crystal	space group	case	functional	heat of solution of Be on C's site [eV]	heat of solution of Be on C's site at saturation [eV]	change of volume by one atom of Be on C's site [Å³]
Ti2Mo2C3	C2/m	dilute Be solute	r2SCAN meta-GGA	1.87	2.37	3.8
Ti3AlC2	P63/mmc	dilute Be solute	r2SCAN meta-GGA	2.35	2.60	6.5
rhombohedral V5Ga2C3	R-3m	dilute Be dopant	r2SCAN meta-GGA	2.00	2.24	3.8